Simulation summary

Formula; Space group; Method; Remark; Result
Hg₃ZnSSe₃; #160; GGA-PBE; doubtful; "Voigt–Reuss–Hill shear modulus 15.77 GPa; E_VRH 42.58 GPa; elastic modulus C11 74.86 GPa; elastic modulus C12 37.69 GPa; elastic modulus C13 30.74 GPa; elastic modulus C33 78.11 GPa"
WMoSe₆; #123; LDA; -; heat of formation 0.22 eV/atom